compound & symmetry & system & method & density of electronic states g(E) within roughly 0.4 eV on either side of the Fermi level [states/eV per atom] \\
\hline
Pd8InGa2 & Immm & Zn substituting for Pd (next to 2 Ga, 2 In and 7 Pd), 1 in 24 & DFT (PBEsol) & 0.375 \\
tetragonal Ge4 Mo1 Si4 W3 & P4mm, No. 99 & neutral missing Ge atom (next to 1 Ge, 4 Si and 5 W), 48-atom simulation cell & HSE06 hybrid DFT & 0.191 \\
rhombohedral tantalum disulfide & R-3m, No. 166 & - & r²SCAN+D3(BJ) & 0.450 \\
orthorhombic Cu4 La1 Sc1 & Cmmm, No. 65 & Co atom occupying a Cu lattice site, site fraction 1/16 & HSE12s & 0.545 \\